DFT results

Al6PAs5 (P3m1), neutral vacant Al site (VAl) (site 1 of 6), 36-atom cell, from the pure elements by PBE+D3 (remark: doubtful: it includes the strain energy of another functional's geometry) -> formation energy E_f 3.62 eV
delta′-Ti2N by PBEsol -> a-axis lattice constant 4.106 Å, c 8.775 Å; vs experimental value: a = 4.144, c = 8.787 Å (δ')
Sr2TiO4 (Immm), neutral vacant Ti site (VTi), under -0.75% of biaxial strain in the (100) plane, 35-atom cell, from the pure elements by r²SCAN -> formation energy E_f 15.85 eV
PbCd4S5(010) (C2/m), 3.9 Å film by PBEsol -> calculated VBM–CBM gap 1.79 eV